Calculated properties

GaN, Pd_Ga defect, M_tot = 3 μ_B at q = 0, M_tot = 2 μ_B at q = -1 / DD-r2SCAN / (0/1-) CTL above the VBM 2.25 eV / (0/1-) CTL below the CBM 1.44 eV
Si, nearest-neighbor C_i–Sn_Si pair, global-minimum configuration found for each charge state / DD-r2SCAN / (0/1-) CTL above the VBM 0.97 eV / pressure dependence of the (0/-1) level above E_V, d(E_T − E_V)/dP -7 meV/GPa / pressure dependence of the (0/-1) level depth below E_C, d(E_C − E_T)/dP -10 meV/GPa
alpha-Si3N4, As_Si defect, Wyckoff 6c, CN = 4 (N), d_avg = 1.74 Å / DD-RSH-CAM (remark: this method missed its lab check) / (1+/1-) CTL above the VBM 4.25 eV / (1+/1-) CTL below the CBM 3.00 eV / (1-/3-) CTL above the VBM 5.86 eV / (1-/3-) CTL below the CBM 1.40 eV
sapphire (Al2O3), nearest-neighbor V_O–Cl_O pair, global-minimum configuration found for each charge state / DD-r2SCAN (remark: not checked against measurements) / (1+/0) CTL above the VBM 7.89 eV / pressure dependence of the (+1/0) level above E_V, d(E_T − E_V)/dP 22 meV/GPa / pressure dependence of the (+1/0) level depth below E_C, d(E_C − E_T)/dP 29 meV/GPa
3C-SiC, V_Si defect, μ_tot(q = 0) = 2 μB, μ_tot(q = -1) = 3 μB, q = 0 in a metastable atomic configuration / DD-r2SCAN (remark: may be a broken-symmetry spin state) / (0/1-) CTL above the VBM 1.53 eV / (0/1-) CTL below the CBM 1.07 eV
m-HfO2, Rh_Hf defect / HSE06 hybrid DFT (remark: less sure for a partly filled d or f shell; the carriers may be the host's own; a charge may not be stable; the host's gap may be too narrow) / (3+/1+) CTL above the VBM 0.46 eV / (3+/1+) CTL below the CBM 5.22 eV
Na on W's site in free-standing monolayer 2H-WS2 / r2SCAN+rVV10 (remark: such values missed their lab check) / (1-/2-) CTL above the VBM 2.10 eV / (1-/2-) CTL below the CBM -0.13 eV / ε(-1/-2) − E_vac -3.85 eV
Sc adatom on a freestanding 2H-WSe2 monolayer / r2SCAN+rVV10 (remark: such values missed their lab check) / (2+/1+) CTL above the VBM -0.10 eV / (2+/1+) CTL below the CBM 1.80 eV / ε(+2/+1) − E_vac -5.44 eV
ZrO2 (Pca21), Ce on Zr's site / G₀W₀@r2SCAN + r2SCAN relaxation energies (remark: less sure for a partly filled d or f shell; the host's gap may be too narrow; not converged with the cell's size; not checked against measurements) / (0/1-) CTL above the VBM 3.49 eV
free-standing h-BN monolayer with an Bi adatom / rev-vdW-DF2 (remark: such values missed their lab check) / (1+/0) CTL above the VBM 0.09 eV / ε(+1/0) − E_vac -5.88 eV / (0/1-) CTL above the VBM 3.96 eV / ε(0/-1) − E_vac -2.01 eV
neighbouring upper- and lower-sublayer S vacancies in free-standing monolayer 1T-HfS2 / rev-vdW-DF2 (remark: a shallow level, mostly set by the cell's size; depends on the cell's size; such values missed their lab check) / (2+/1+) CTL above the VBM 0.65 eV / (2+/1+) CTL below the CBM 0.57 eV / ε(+2/+1) − E_vac -5.87 eV / (1+/0) CTL above the VBM 1.00 eV / (1+/0) CTL below the CBM 0.22 eV / ε(+1/0) − E_vac -5.51 eV
zircon-type HfSiO4, Al_i defect / HSE06 hybrid DFT (remark: a lower state may be missing; the host's gap may be too narrow; this method missed its lab check) / (3+/1+) CTL above the VBM 4.82 eV / (3+/1+) CTL below the CBM 2.39 eV
ZnInGaO4 (R3m), Au_In defect / DD-RSH-CAM (remark: spin-orbit coupling matters here, and is left out; less sure for a partly filled d or f shell; the host's gap may be too wide) / (2+/1+) CTL above the VBM 2.11 eV / (2+/1+) CTL below the CBM 2.35 eV / (1+/0) CTL above the VBM 2.37 eV / (1+/0) CTL below the CBM 2.10 eV / (0/1-) CTL above the VBM 3.61 eV / (0/1-) CTL below the CBM 0.86 eV
As2Se3 (C2/m), Ga_As defect, 4i Wyckoff site, 6 Se neighbours, mean distance 2.68 Å / r2SCAN+rVV10 with HSE06 band edges (remark: a charge may not be stable; a lower state may be missing; this method missed its lab check) / (0/2-) CTL above the VBM 0.95 eV / (0/2-) CTL below the CBM 0.11 eV
ordered In0.125Al0.875N (Cm), Ti_Al defect, ordered compound, not a random alloy, Wyckoff site 4b, 4 × N at d_avg = 1.90 Å / HSE06 hybrid DFT (remark: less sure for a partly filled d or f shell; the host's gap may be too narrow; this method missed its lab check) / (1+/0) CTL above the VBM 3.28 eV / (1+/0) CTL below the CBM 1.27 eV
single interstitial Mg atom in a-SiBCN:H with 8% H, averaged over the lowest-energy site in each cell / r2SCAN+rVV10 on r2SCAN geometries (remark: not checked against measurements; the glass is a bond-switching model; the guest binds to a flaw of the glass in some cells; a charge between them is left out, as it didn't stay on the guest) / (2+/0) CTL above the VBM 0.08 eV
beta-Ga2O3 (C2/m), Mn_Ga defect, at the Ga site with 6 O neighbors (average distance 2.00 Å), spin moment 4 μB in the 0 charge state and 5 μB in the -1 charge state / HISS (remark: this method missed its lab check) / (0/1-) CTL above the VBM 3.77 eV / (0/1-) CTL below the CBM 1.62 eV
substrate-free 1L 2H-MoS2 containing an intralayer Ti interstitial / dielectric-dependent range-separated hybrid r2SCAN (remark: the same atoms are lower as another defect; such values missed their lab check) / (1+/0) CTL above the VBM 0.81 eV / (1+/0) CTL below the CBM 1.95 eV / ε(+1/0) − E_vac -5.85 eV / (0/1-) CTL above the VBM 1.99 eV / (0/1-) CTL below the CBM 0.77 eV / ε(0/-1) − E_vac -4.67 eV
free-standing puckered SnS ML with Sn at one S site / r2SCAN+rVV10 + spin-orbit coupling (remark: such values missed their lab check) / (1+/0) CTL above the VBM 0.40 eV / (1+/0) CTL below the CBM 1.38 eV / ε(+1/0) − E_vac -4.56 eV / (0/1-) CTL above the VBM 1.18 eV / (0/1-) CTL below the CBM 0.60 eV / ε(0/-1) − E_vac -3.78 eV